Relaxed structures from a DFT study of interstitial Ar in InAl3P4 (P-43m)

They can include metastable forms and reference structures, such as a clean host or a free molecule. Learned potentials proposed many of the starting structures, and made any amorphous part.

A periodic cell (Al18ArIn6P24), relaxed in r2SCAN with forces of up to 0.13 eV/Å left:
49
Lattice="-5.5794 -5.5794 5.5794 -5.5794 5.5794 5.5794 -5.5794 0 -11.1589" pbc="T T T"
P -7.067 1.468 -7.032
Al -8.465 -2.704 -5.63
In -5.58 0.056 -5.588
Al -8.392 2.778 -5.569
P -9.844 -4.132 -4.13
P -7.045 -1.321 -4.119
P -9.736 1.474 -4.116
Al -11.232 -2.793 -2.813
Al -2.788 0.029 -2.785
Al -8.368 0.071 -2.79
Al -11.195 2.796 -2.803
Al -5.589 2.779 -2.77
Al -5.532 -2.702 -2.696
P -9.609 -1.556 -1.56
P -12.623 1.439 -1.526
P -4.088 -1.399 -1.399
P -7.039 1.474 -1.423
P -9.753 4.075 -1.395
P -7.034 -4.131 -1.319
In -11.013 -0.152 -0.14
In -5.598 0.02 0.029
In -0.054 -0.016 -0.03
Al -8.345 2.793 0.046
Al -8.358 -2.79 0.06
Ar -12.558 1.395 1.395
P -9.713 -4.11 1.476
P -12.612 -1.534 1.451
P -7.042 -1.431 1.481
P -1.48 -1.433 1.467
P -9.629 1.441 1.47
P -4.144 1.486 1.461
P -7.038 4.136 1.496
Al -5.604 -2.781 2.787
Al -8.348 0.017 2.828
Al -2.807 0.036 2.775
Al -5.59 2.8 2.82
Al -14.042 -0.056 2.878
P -7.053 -4.101 4.122
P -9.712 -1.444 4.129
P -4.177 -1.395 4.083
P -4.132 4.13 4.133
P -7.042 1.479 4.165
Al -8.393 -2.777 5.574
In -11.144 -0.021 5.63
In -5.604 0.013 5.605
Al -8.375 2.799 5.617
P -7.075 -1.439 7.026
P -9.721 1.471 7.052
Al -8.397 0.009 8.355

A periodic cell (Al18ArIn6P24, charge +2), relaxed in r2SCAN:
49
Lattice="-5.5794 -5.5794 5.5794 -5.5794 5.5794 5.5794 -5.5794 0 -11.1589" pbc="T T T"
P -7.094 1.484 -7.017
Al -8.424 -2.759 -5.568
In -5.683 0.09 -5.525
Al -8.482 2.567 -5.445
P -12.611 -1.463 -4.113
P -7.079 -1.435 -4.14
P -9.935 1.355 -4.102
P -9.682 -4.164 -4.045
P -7.326 3.25 -3.236
Al -8.494 -0.093 -2.882
Al -11.266 2.973 -2.946
Al -11.197 -2.801 -2.789
Al -5.627 -2.748 -2.824
Al -2.693 -0.004 -2.811
P -7.309 1.64 -1.643
P -12.687 1.672 -1.647
P -7.015 -4.136 -1.48
P -4.134 -1.412 -1.542
P -15.213 -1.469 -1.37
P -9.741 -1.491 -1.444
P -9.9 4.118 -1.327
In -10.594 0.7 -0.672
In -5.526 0.129 -0.137
Al -8.305 -2.753 -0.036
Al -8.396 2.939 0.102
Ar -12.743 -0.348 0.525
P -6.993 -1.343 1.327
P -1.506 -1.294 1.322
P -9.571 -4.177 1.382
P -4.131 1.512 1.413
P -6.926 4.173 1.442
P -9.684 1.523 1.473
Al -5.554 -2.719 2.703
Al -8.293 0.052 2.725
Al -10.711 -2.749 2.768
Al -2.829 0.032 2.766
Al -5.519 2.834 2.809
Al -14.06 -0.092 3.052
P -6.999 -4.049 4.052
P -4.146 -1.428 4.104
P -7.043 1.53 4.077
P -9.541 -1.362 4.164
In -5.542 -5.481 5.508
In -5.707 -0.039 5.49
Al -8.387 2.846 5.542
Al -8.298 -2.786 5.588
In -11.099 0.055 5.551
P -9.669 1.489 7.015
Al -8.365 -0.008 8.351

A periodic cell (Al18ArIn6P24, charge +1, atomic moments summing to 0.4 μB), relaxed in r2SCAN:
49
Lattice="-5.5794 -5.5794 5.5794 -5.5794 5.5794 5.5794 -5.5794 0 -11.1589" pbc="T T T"
P -7.097 1.479 -7.018
Al -8.412 -2.764 -5.574
In -5.684 0.091 -5.515
Al -8.469 2.58 -5.446
P -9.662 -4.18 -4.066
P -12.596 -1.47 -4.101
P -7.092 -1.431 -4.124
P -9.925 1.363 -4.12
P -7.32 3.251 -3.237
Al -8.531 -0.102 -2.85
Al -11.273 2.96 -2.935
Al -11.168 -2.826 -2.78
Al -5.631 -2.76 -2.822
Al -2.702 -0.006 -2.808
P -7.348 1.644 -1.63
P -12.716 1.673 -1.642
P -7.02 -4.141 -1.478
P -4.147 -1.408 -1.534
P -15.21 -1.467 -1.38
P -9.763 -1.527 -1.421
P -9.901 4.136 -1.333
In -10.456 0.841 -0.814
In -5.537 0.166 -0.16
Al -8.322 -2.763 -0.04
Al -8.443 2.917 0.126
Ar -12.601 -0.396 0.482
P -6.999 -1.332 1.319
P -1.506 -1.291 1.321
P -9.578 -4.175 1.397
P -4.136 1.516 1.421
P -6.939 4.169 1.442
P -9.725 1.502 1.503
Al -5.56 -2.709 2.695
Al -8.314 0.062 2.724
Al -10.726 -2.805 2.838
Al -2.834 0.03 2.769
Al -5.526 2.843 2.812
Al -14.041 -0.101 3.03
P -7.001 -4.045 4.052
P -4.155 -1.425 4.107
P -7.049 1.536 4.079
P -9.537 -1.365 4.176
In -5.538 -5.485 5.499
In -11.107 0.048 5.549
In -5.709 -0.029 5.492
Al -8.396 2.853 5.543
Al -8.295 -2.78 5.6
P -9.678 1.485 7.01
Al -8.358 0 8.354

A periodic cell (Al18ArIn6P24, charge +2), relaxed in r2SCAN with forces of up to 0.22 eV/Å left:
49
Lattice="-5.5794 -5.5794 5.5794 -5.5794 5.5794 5.5794 -5.5794 0 -11.1589" pbc="T T T"
Al -8.335 -0.055 -8.366
P -6.963 1.366 -7.056
Al -8.397 -2.678 -5.573
In -5.533 -0.076 -5.556
Al -8.406 2.416 -5.602
In -11.188 -0.036 -5.545
P -9.886 -3.87 -4.153
P -7.015 -1.456 -4.095
P -12.623 -1.343 -3.972
P -9.72 1.357 -4.034
Al -2.718 -0.079 -2.769
Al -11.09 2.895 -2.841
Al -11.203 -2.653 -2.675
Al -8.3 -0.036 -2.721
Al -4.91 2.259 -2.195
P -12.65 1.715 -1.564
P -7.089 -4.171 -1.54
P -9.6 4.135 -1.486
P -4.12 -1.458 -1.448
P -9.689 -1.43 -1.359
P -6.938 1.405 -1.369
P -15.148 -1.144 -1.289
In -11.255 0.17 -0.246
Al -8.33 -2.807 0.014
In -5.532 -0.071 0.129
Al -8.303 2.767 0.053
P -13.645 -0.99 0.413
P -9.595 -4.231 1.448
P -9.755 1.407 1.435
P -7.047 -1.475 1.492
P -4.062 1.461 1.539
P -6.931 4.084 1.526
Ar -11.81 -1.48 2.37
Al -14.236 0.172 2.627
Al -5.598 -2.768 2.818
Al -8.347 0.004 2.792
Al -11.156 2.773 2.799
Al -5.507 2.743 2.887
P -7.119 -4.051 4.123
P -4.154 -1.416 4.121
P -7.019 1.461 4.166
P -9.501 -1.427 4.341
In -5.713 -5.409 5.618
In -11.199 0 5.56
Al -8.368 2.812 5.575
Al -8.248 -2.752 5.776
P -9.782 1.529 6.98
P -7.007 4.146 6.99
Al -8.376 0.223 8.314

A periodic cell (Al18ArIn6P24, charge +2), relaxed in r2SCAN with forces of up to 0.15 eV/Å left:
49
Lattice="-5.5794 -5.5794 5.5794 -5.5794 5.5794 5.5794 -5.5794 0 -11.1589" pbc="T T T"
P -7.02 -1.416 -9.648
P -9.69 -1.438 -6.999
P -7.129 1.463 -7.032
P -9.721 4.124 -7.009
In -5.533 0.101 -5.724
Al -8.422 2.795 -5.551
In -11.136 -5.566 -5.542
Al -8.426 -2.734 -5.496
P -9.856 1.5 -4.153
P -12.67 -1.423 -4.06
P -9.685 -4.106 -4.044
P -6.756 -1.287 -3.951
Al -11.248 -2.816 -2.781
Al -8.784 -0.021 -2.802
Al -13.971 0.039 -2.712
Al -11.22 2.805 -2.72
Al -2.716 0.155 -2.633
P -6.607 0.419 -2.454
P -6.957 -4.127 -1.461
P -3.891 -1.569 -1.466
P -9.668 4.113 -1.454
P -9.805 -1.535 -1.408
P -12.642 1.512 -1.336
Ar -6.854 2.395 -0.585
Al -8.254 -2.761 -0.065
In -5.454 -0.276 -0.08
In -11.212 -0.013 0.034
Al -8.831 3.355 0.591
P -9.496 -4.174 1.298
P -4.218 1.429 1.392
P -12.628 -1.515 1.485
P -7.011 -1.46 1.454
P -9.686 1.392 1.469
P -6.989 4.327 1.667
Al -11.032 -2.947 2.488
Al -5.555 -2.788 2.814
Al -13.886 0.011 2.822
Al -8.346 -0.041 2.816
Al -2.852 0.016 2.769
Al -5.598 2.766 2.833
Al -11.022 2.71 2.879
P -9.746 -1.54 4.052
P -7.034 1.406 4.135
P -6.989 -4.012 4.252
Al -8.413 -2.745 5.63
In -5.645 -0.058 5.576
In -11.1 -0.009 5.577
Al -8.25 2.733 5.657
P -9.68 1.458 7.06

A periodic cell (Al18ArIn6P24, charge +1, atomic moments summing to 0.5 μB), relaxed in r2SCAN with forces of up to 0.14 eV/Å left:
49
Lattice="-5.5794 -5.5794 5.5794 -5.5794 5.5794 5.5794 -5.5794 0 -11.1589" pbc="T T T"
Al -8.337 0.004 -8.342
P -7.018 1.471 -6.991
Al -8.524 2.765 -5.715
Al -8.4 -2.712 -5.579
In -11.151 0.027 -5.549
In -5.578 -0.019 -5.549
P -9.873 -3.915 -4.146
P -7.029 -1.459 -4.105
P -9.673 1.478 -4.095
P -12.575 -1.342 -3.995
Al -11.148 2.884 -2.861
Al -2.7 -0.084 -2.768
Al -8.333 -0.005 -2.773
Al -11.199 -2.67 -2.684
Al -4.924 2.221 -2.143
P -12.675 1.648 -1.576
P -7.053 -4.146 -1.473
P -4.115 -1.472 -1.456
P -9.68 4.153 -1.486
P -9.683 -1.418 -1.375
P -6.976 1.379 -1.368
In -11.213 0.195 -0.194
Al -8.334 -2.79 0.038
Al -8.378 2.775 -0.005
In -5.542 -0.106 0.108
P -13.439 -0.749 0.683
P -1.454 -1.403 1.416
P -7.032 4.078 1.419
P -9.596 -4.227 1.48
P -7.043 -1.483 1.518
P -9.732 1.418 1.46
P -4.092 1.433 1.491
Ar -11.635 -1.552 2.407
Al -14.175 0.212 2.733
Al -5.622 2.751 2.738
Al -5.58 -2.778 2.838
Al -8.352 -0.018 2.83
Al -11.162 2.78 2.795
P -4.229 4.153 4.002
P -7.04 -4.116 4.147
P -4.139 -1.402 4.13
P -7.038 1.459 4.14
P -9.454 -1.483 4.393
In -5.57 -5.553 5.567
In -11.158 -0.019 5.592
Al -8.364 2.801 5.586
Al -8.18 -2.814 5.794
P -9.755 1.505 7.018
Al -8.426 0.088 8.361

A periodic cell (Al18ArIn6P24, charge +2), relaxed in r2SCAN with forces of up to 0.14 eV/Å left:
49
Lattice="-5.5794 -5.5794 5.5794 -5.5794 5.5794 5.5794 -5.5794 0 -11.1589" pbc="T T T"
Al -8.345 -0.06 -8.366
P -6.967 1.354 -7.055
Al -8.405 -2.679 -5.567
In -5.532 -0.077 -5.553
Al -8.387 2.391 -5.574
P -9.883 -3.882 -4.151
P -7.017 -1.459 -4.093
P -12.625 -1.356 -3.963
P -9.737 1.343 -4.034
Al -2.72 -0.074 -2.763
Al -11.097 2.892 -2.845
Al -11.2 -2.665 -2.671
Al -8.31 -0.041 -2.726
Al -4.942 2.284 -2.218
P -12.661 1.716 -1.565
P -7.092 -4.182 -1.539
P -9.609 4.126 -1.482
P -4.123 -1.458 -1.448
P -9.685 -1.439 -1.36
P -6.959 1.431 -1.395
P -15.143 -1.16 -1.275
In -11.244 0.18 -0.27
Al -8.323 -2.81 0.014
In -5.539 -0.049 0.104
Al -8.303 2.78 0.058
P -13.632 -1.006 0.418
P -9.597 -4.225 1.449
P -9.749 1.417 1.43
P -7.043 -1.462 1.481
P -4.069 1.458 1.54
P -6.927 4.085 1.537
Ar -11.705 -1.361 2.326
Al -14.242 0.153 2.631
Al -5.6 -2.762 2.814
Al -8.345 0.007 2.794
Al -11.158 2.769 2.801
Al -5.497 2.751 2.903
P -7.111 -4.053 4.124
P -4.162 -1.417 4.127
P -7.023 1.465 4.166
P -9.492 -1.439 4.35
In -5.71 -5.417 5.617
In -11.195 -0.005 5.566
In -5.628 -0.044 5.613
Al -8.376 2.808 5.578
Al -8.245 -2.766 5.783
P -9.784 1.523 6.989
P -7.016 4.144 6.989
Al -8.38 0.211 8.321

A periodic cell (Al18ArIn6P24, charge +2), relaxed in r2SCAN with forces of up to 0.12 eV/Å left:
49
Lattice="-5.5794 -5.5794 5.5794 -5.5794 5.5794 5.5794 -5.5794 0 -11.1589" pbc="T T T"
Al -8.323 -0.068 -8.324
P -9.604 3.994 -7.084
P -6.906 1.353 -6.981
Al -8.358 -2.823 -5.611
In -11.144 -0.044 -5.562
Al -8.275 2.673 -5.607
In -5.429 -0.084 -5.474
In -10.444 4.919 -4.97
P -7.02 -1.48 -4.122
P -9.692 1.441 -4.135
P -9.514 -4.138 -3.961
P -12.574 4.016 -4.044
Al -11.174 -2.823 -2.81
Al -2.77 -0.46 -2.797
Al -13.922 -0.025 -2.783
Al -8.348 -0.004 -2.827
Al -11.15 2.683 -2.691
P -9.749 -1.417 -1.536
P -6.988 1.437 -1.53
P -7.018 -4.084 -1.355
P -4.168 -1.606 -1.389
P -12.613 1.383 -1.414
P -9.63 4.082 -1.433
Al -8.348 -2.62 -0.096
In -5.49 0.077 -0.078
In -11.136 -0.024 0.018
Al -8.326 2.689 -0.047
P -7.055 -1.25 1.324
P -12.65 -1.438 1.423
P -4.031 1.425 1.437
P -9.712 1.472 1.43
P -6.939 3.967 1.383
P -9.516 -3.86 1.594
Al -5.718 -2.699 2.562
Al -11.228 -2.671 2.804
Al -8.377 0.081 2.775
Al -11.189 2.725 2.787
Al -5.54 2.675 2.797
Al -13.813 -0.006 2.933
P -7.942 -3.845 3.213
P -4.203 -1.538 4.089
P -9.852 -1.245 4.083
P -7.008 1.425 4.154
Ar -6.35 -4.185 5.378
Al -8.632 -2.652 5.45
Al -8.329 2.711 5.622
In -11.19 0.09 5.689
P -7.093 -1.498 6.971
P -9.704 1.461 7.114

A periodic cell (Al18ArIn6P24, charge +1, atomic moments summing to 0.5 μB), relaxed in r2SCAN with forces of up to 0.17 eV/Å left:
49
Lattice="-5.5794 -5.5794 5.5794 -5.5794 5.5794 5.5794 -5.5794 0 -11.1589" pbc="T T T"
Al -8.338 0.01 -8.32
P -7.027 1.493 -6.964
Al -8.538 2.806 -5.695
In -11.151 -5.533 -5.576
Al -8.419 -2.708 -5.559
In -11.164 0.037 -5.54
In -5.582 -0.007 -5.527
P -9.851 -3.938 -4.108
P -7.04 -1.452 -4.095
P -3.946 1.271 -4.077
P -9.686 1.491 -4.088
P -12.587 -1.349 -3.999
Al -11.158 2.899 -2.859
Al -5.584 -2.79 -2.782
Al -8.347 -0.001 -2.766
Al -11.201 -2.67 -2.678
Al -2.656 -0.131 -2.734
Al -4.905 2.183 -2.144
P -12.716 1.676 -1.596
P -7.046 -4.131 -1.457
P -9.699 4.152 -1.461
P -4.124 -1.471 -1.44
P -9.701 -1.403 -1.357
P -6.988 1.416 -1.393
In -11.23 0.271 -0.226
Al -8.381 2.787 0.004
Al -8.342 -2.796 0.054
In -5.563 -0.081 0.101
P -13.427 -0.724 0.75
P -1.462 -1.387 1.422
P -7.011 4.05 1.431
P -7.054 -1.467 1.519
P -9.736 1.434 1.459
P -4.091 1.429 1.499
Ar -11.333 -1.786 1.936
Al -5.589 -2.772 2.839
Al -8.369 -0.011 2.836
Al -14.138 0.185 2.79
Al -5.613 2.736 2.755
P -4.244 4.162 4.012
P -4.153 -1.398 4.142
P -7.055 1.462 4.15
P -7.046 -4.104 4.16
P -9.512 -1.477 4.367
In -11.184 -0.022 5.594
Al -8.377 2.805 5.603
Al -8.218 -2.793 5.782
P -9.77 1.502 7.017
Al -8.444 0.083 8.355

A periodic cell (Al18ArIn6P24, charge +1, atomic moments summing to 0.5 μB), relaxed in r2SCAN with forces of up to 0.16 eV/Å left:
49
Lattice="-5.5794 -5.5794 5.5794 -5.5794 5.5794 5.5794 -5.5794 0 -11.1589" pbc="T T T"
P -7.056 1.503 -7.086
P -9.577 -1.336 -7.038
In -5.699 -0.035 -5.698
Al -8.378 -2.783 -5.567
Al -8.411 2.771 -5.59
P -4.204 1.352 -4.192
P -7.051 -1.486 -4.133
P -9.722 1.44 -4.124
P -9.574 -4.109 -3.976
P -12.592 -1.321 -3.967
Al -3.451 -0.723 -3.381
Al -11.123 -2.764 -2.753
Al -8.403 -0.058 -2.822
Al -11.232 2.748 -2.833
Al -5.602 2.704 -2.794
Al -13.992 0.051 -2.694
Ar -2.238 0.347 -1.69
P -4.389 -1.751 -1.484
P -7.056 1.355 -1.519
P -9.777 4.038 -1.479
P -9.676 -1.48 -1.413
P -12.644 1.466 -1.413
Al -8.435 2.62 -0.117
Al -8.371 -2.878 0.006
In -11.205 -0.058 -0.023
In -5.618 -0.06 -0.039
In -16.555 0.015 0.175
P -7.091 3.929 1.308
P -1.491 -1.454 1.379
P -9.754 1.378 1.438
P -4.135 1.447 1.387
P -12.624 -1.521 1.451
P -7.055 -1.509 1.462
Al -2.744 0.063 2.721
Al -11.359 2.561 2.744
Al -5.438 -2.633 2.772
Al -13.951 -0.127 2.84
Al -8.405 -0.056 2.78
Al -5.631 2.721 2.773
P -9.706 -1.525 4.124
P -7.066 1.392 4.106
P -4.194 4.112 4.112
P -12.688 1.293 4.179
P -6.292 -3.325 4.827
Al -8.411 2.712 5.538
In -11.164 -0.064 5.603
In -5.581 -0.008 5.577
Al -8.341 -2.607 5.743
P -9.732 1.428 7.059

A periodic cell (Al36ArIn12P48), relaxed in r2SCAN:
97
Lattice="5.5794 11.1589 5.5794 5.5794 5.5794 -11.1589 -5.5794 11.1589 -5.5794" pbc="T T T"
P 1.34 18.179 -15.284
Al 2.714 16.658 -13.874
P 1.419 15.204 -12.574
P 4.115 18.188 -12.497
Al 2.81 13.906 -11.153
In 0.008 16.726 -11.151
In 5.567 22.316 -11.153
In 5.6 16.708 -11.131
Al 2.779 19.526 -11.109
P 4.143 9.688 -9.748
P 1.47 12.585 -9.716
P -1.448 15.263 -9.72
P 4.122 15.257 -9.702
P 1.453 18.171 -9.684
P 4.131 20.859 -9.689
Al 5.546 8.364 -8.364
Al 2.837 11.142 -8.423
Al 8.362 11.191 -8.362
Al 0.014 13.929 -8.401
Al 5.584 13.933 -8.384
Al 2.786 16.704 -8.367
Al 0.002 19.507 -8.37
Al 5.588 19.507 -8.377
Al 2.787 22.299 -8.364
Al 5.567 25.064 -8.378
P 1.584 9.563 -7.165
P 7.054 9.676 -7.05
P -1.435 12.579 -7.129
P 4.141 12.589 -7.063
P 7.046 15.254 -7.052
P 4.127 18.171 -7.058
P 4.132 6.991 -7.042
P 1.457 15.252 -7.031
P 1.458 20.839 -7.04
P 7.042 20.84 -7.047
P 4.114 23.753 -7.036
In 0.172 10.984 -5.756
Al 2.832 8.308 -5.577
In 5.596 11.133 -5.6
Al 2.83 13.923 -5.594
Al 8.367 13.93 -5.576
Al -2.865 14.012 -5.644
In 5.591 16.714 -5.614
In 11.128 16.701 -5.606
In 0.023 16.768 -5.606
Al 2.804 19.505 -5.599
Al 8.38 19.504 -5.604
In 5.59 22.299 -5.597
Al 2.79 25.091 -5.585
P -1.427 9.606 -4.156
Ar -1.372 12.527 -4.203
P 7.063 18.145 -4.163
P 4.143 20.829 -4.154
P 1.468 7.012 -4.137
P 4.147 9.672 -4.143
P 1.548 12.58 -4.145
P 7.039 12.591 -4.128
P 9.702 15.249 -4.126
P 4.145 15.27 -4.143
P -1.455 15.394 -4.126
P 1.48 18.192 -4.128
Al 5.595 19.465 -2.854
Al 2.811 5.568 -2.822
Al 0.013 8.328 -2.797
Al 2.828 11.129 -2.803
Al 5.582 13.925 -2.802
Al 2.82 16.73 -2.816
Al 8.374 16.702 -2.796
Al 0.015 19.518 -2.793
Al 2.801 22.285 -2.83
Al 0.063 14.017 -2.712
P 1.423 4.146 -1.525
P -1.455 7.014 -1.47
P 4.114 7.032 -1.476
P 1.458 9.694 -1.472
P 4.131 12.598 -1.461
P 7.035 15.255 -1.467
P -1.451 18.201 -1.453
P 4.143 18.177 -1.484
P 1.472 20.846 -1.461
P 1.515 15.317 -1.415
In 0.011 5.581 -0.014
Al 2.788 8.361 -0.015
In 5.583 11.14 -0.01
Al 2.814 13.923 0.008
In 5.591 16.723 -0.019
Al 2.798 19.481 -0.015
P 1.454 7.037 1.442
P 4.136 9.679 1.441
P 7.039 12.591 1.439
P 4.137 15.274 1.441
P 1.476 12.598 1.46
P 1.46 18.171 1.455
Al 2.801 11.128 2.775
Al 5.574 13.919 2.757
Al 2.794 16.712 2.781
P 4.122 12.595 4.092

A periodic cell (Al36ArIn12P48, charge +1, atomic moments summing to 0.5 μB), relaxed in r2SCAN:
97
Lattice="5.5794 11.1589 5.5794 5.5794 5.5794 -11.1589 -5.5794 11.1589 -5.5794" pbc="T T T"
In 0.011 16.74 -16.722
Al -0.007 13.968 -13.953
Al 2.762 11.178 -13.937
P 4.082 12.669 -12.638
P 1.44 15.319 -12.626
P 4.163 18.146 -12.559
Al 2.788 8.382 -11.152
In 5.527 11.207 -11.189
Al 2.743 13.971 -11.167
In -0.014 16.778 -11.175
Al 2.828 19.567 -11.164
In 5.582 16.671 -11.053
In 5.583 22.299 -11.147
P 6.845 12.823 -9.751
P 4.125 9.729 -9.711
P 1.425 12.637 -9.705
P -1.464 15.319 -9.714
P 4.018 15.32 -9.673
P 1.464 18.233 -9.738
P 4.143 20.858 -9.681
P 7.019 23.787 -9.711
P 7.062 18.162 -9.645
Al 8.131 11.368 -8.455
Al -0.006 8.387 -8.366
Al 5.585 8.396 -8.387
Al 2.772 11.183 -8.388
Al -0.023 13.977 -8.377
Al 2.806 22.318 -8.351
Al 5.466 14.054 -8.323
Al 8.383 16.702 -8.319
Al 2.732 16.783 -8.347
Al 5.589 19.516 -8.341
P 4.115 7.063 -7.069
P 7.071 9.732 -7.083
P 1.438 9.745 -7.046
P -1.468 12.63 -7.046
P 4.074 12.645 -7.029
P 1.412 15.297 -7.001
P 7.022 15.274 -7
P 4.113 18.19 -7.02
P 9.702 18.192 -7.014
P 1.477 20.85 -7.031
P 7.026 20.872 -7.022
P 4.124 23.795 -7.035
In -0.061 16.945 -5.798
Al -2.94 13.935 -5.728
Al 2.791 2.8 -5.573
Al 2.782 8.396 -5.621
In -0.024 11.176 -5.567
In 5.609 11.21 -5.631
Al 8.376 13.926 -5.576
In 5.588 16.759 -5.557
Al 2.773 19.496 -5.554
In 5.558 22.323 -5.576
Al 2.793 13.986 -5.544
P -2.279 15.996 -4.912
P 1.439 7.08 -4.166
P 4.168 9.726 -4.219
P -1.47 9.704 -4.142
P 1.551 12.534 -4.108
P -4.099 12.636 -4.12
P 7.051 12.606 -4.11
P 4.15 15.276 -4.103
P 9.696 15.284 -4.136
P 1.42 18.127 -4.109
P 7.037 18.217 -4.107
P 4.108 20.851 -4.128
Ar -0.462 15.207 -3.196
Al 5.613 8.452 -2.878
Al 2.759 5.625 -2.843
Al -0.009 8.387 -2.807
Al 2.892 11.091 -2.802
Al -2.768 11.155 -2.803
Al 5.6 13.934 -2.768
Al 2.821 16.695 -2.763
Al 8.366 16.74 -2.798
Al -0.011 19.509 -2.79
Al 2.787 22.303 -2.79
Al 0.628 13.398 -2.169
P 1.357 4.18 -1.558
P 4.057 7.219 -1.623
P 1.439 9.745 -1.479
P -1.478 18.155 -1.492
P 4.108 18.206 -1.466
P 1.437 20.859 -1.463
P 4.154 12.587 -1.429
P 7.039 15.29 -1.45
P 1.704 15.24 -1.194
Al 2.761 8.432 -0.022
In 5.616 11.13 0.02
In 5.573 16.753 -0.016
Al 2.769 19.529 -0.013
Al 2.964 13.886 0.187
P 4.126 9.696 1.461
P 7.048 12.615 1.464
P 4.179 15.332 1.531
Al 5.557 13.925 2.776

A periodic cell (Al36ArIn12P48, charge +2), relaxed in r2SCAN:
97
Lattice="5.5794 11.1589 5.5794 5.5794 5.5794 -11.1589 -5.5794 11.1589 -5.5794" pbc="T T T"
P 1.407 18.077 -15.217
Al 2.774 11.158 -13.916
Al 0.003 13.937 -13.923
Al 2.825 16.685 -13.908
P 4.045 12.709 -12.651
P 1.426 15.31 -12.589
P 4.161 18.178 -12.57
Al 2.831 19.575 -11.151
In 5.556 22.319 -11.157
Al 2.794 8.386 -11.117
In 5.418 11.334 -11.114
Al -2.77 13.974 -11.124
Al 2.732 13.983 -11.137
In -0.009 16.789 -11.147
In 5.554 27.783 -11.133
In 5.594 16.716 -11.045
P 4.128 9.736 -9.683
P 1.432 12.619 -9.693
P 6.855 12.872 -9.745
P -1.455 15.331 -9.674
P 4.035 15.338 -9.675
P 1.465 18.252 -9.718
P 4.144 20.87 -9.674
P 7.023 23.759 -9.694
P 7.084 18.192 -9.622
Al 8.05 11.297 -8.549
Al 5.569 8.373 -8.368
Al 2.774 11.188 -8.355
Al -0.009 13.964 -8.373
Al 2.744 16.789 -8.35
Al 0.005 8.357 -8.347
Al 5.486 14.096 -8.301
Al 8.405 16.733 -8.302
Al 5.589 19.529 -8.329
Al 2.816 22.327 -8.332
P 4.109 7.04 -7.055
P 7.065 9.706 -7.098
P -1.427 12.512 -7.097
P 1.45 9.728 -7.036
P 4.092 12.665 -7.03
P 1.427 15.279 -7.013
P 7.042 15.307 -6.981
P 4.116 18.188 -7.019
P 1.491 20.888 -6.987
P 7.038 20.86 -7.001
P 4.128 23.788 -6.997
P 9.747 18.199 -6.948
In -0.103 16.888 -5.866
In 0.008 5.587 -5.576
Al 2.803 8.404 -5.612
In 5.614 11.21 -5.642
Al -2.831 13.558 -5.603
Al 8.359 13.89 -5.597
Al 2.76 19.467 -5.555
In 5.558 22.299 -5.556
In 0.015 11.131 -5.533
Al 2.81 13.993 -5.536
In 5.59 16.771 -5.542
P -2.469 15.736 -5.165
P 1.438 7.108 -4.168
P 4.174 9.75 -4.207
P -1.468 9.691 -4.128
P 1.539 12.568 -4.101
P 7.05 12.59 -4.107
P 9.676 15.208 -4.113
P 4.159 15.282 -4.094
P 1.378 18.079 -4.136
P 7.055 18.203 -4.088
P 4.118 20.793 -4.13
Ar -0.534 15.359 -3.223
Al 2.836 5.744 -2.871
Al 5.644 8.508 -2.856
Al 0.002 8.404 -2.789
Al 2.898 11.128 -2.787
Al 5.61 13.934 -2.764
Al 2.812 16.69 -2.761
Al 8.37 16.708 -2.788
Al -0.034 19.468 -2.805
Al 2.788 22.208 -2.799
Al 0.11 2.748 -2.628
Al 0.609 13.451 -2.179
P 4.086 7.289 -1.594
P -1.532 18.103 -1.555
P 1.44 9.78 -1.474
P 1.429 20.792 -1.462
P 4.167 12.614 -1.399
P 7.043 15.278 -1.427
P 4.111 18.185 -1.448
P 1.611 4.453 -1.259
P 1.707 15.255 -1.164
Al 2.768 8.495 -0.009
Al 2.773 19.498 0.008
In 5.628 11.176 0.065
Al 3.013 13.918 0.242
P 4.139 9.725 1.484
P 7.099 12.637 1.542
P 4.304 15.319 1.653

A periodic cell (Al18ArIn6P24, charge +2), relaxed in r2SCAN with forces of up to 0.12 eV/Å left:
49
Lattice="-5.5794 -5.5794 5.5794 -5.5794 5.5794 5.5794 -5.5794 0 -11.1589" pbc="T T T"
P -7.04 1.354 -7.129
P -9.642 4.08 -7.04
Ar -9.516 -0.429 -6.089
Al -8.242 -3.078 -5.72
Al -8.302 2.76 -5.604
In -5.601 0.034 -5.524
In -11.703 0.623 -4.946
P -12.399 4.07 -4.267
P -9.632 -4.159 -4.154
P -12.566 -1.554 -4.153
P -7.087 -1.528 -4.217
P -9.627 1.607 -3.955
Al -11.107 -2.864 -2.809
Al -5.628 -2.806 -2.817
Al -8.365 -0.069 -2.787
Al -2.876 -0.066 -2.786
Al -13.804 -0.152 -2.714
Al -5.596 2.801 -2.717
Al -11.041 2.91 -2.652
P -9.692 -1.531 -1.484
P -4.214 -1.473 -1.452
P -12.37 1.296 -1.488
P -7.062 1.429 -1.451
P -7.018 -4.129 -1.425
P -9.639 4.22 -1.339
In -16.617 0.034 -0.082
Al -8.427 -2.847 -0.019
In -5.625 -0.003 0.006
Al -8.339 2.784 0.026
In -11.013 -0.099 0.068
P -7.183 -1.414 1.398
P -9.728 -4.108 1.515
P -12.575 -1.485 1.456
P -4.136 1.385 1.465
P -9.687 1.472 1.491
P -7.01 4.116 1.519
Al -2.671 -0.15 2.512
Al -6.027 -2.792 2.813
Al -13.894 -0.031 2.799
Al -8.434 -0.005 2.836
Al -5.522 2.775 2.804
P -3.824 -2.399 3.219
P -7.035 1.461 4.087
P -7.162 -4.237 4.183
P -9.732 -1.405 4.233
Al -8.316 2.88 5.466
Al -8.426 -2.816 5.602
In -11.188 0.079 5.703
P -9.409 1.574 7.2
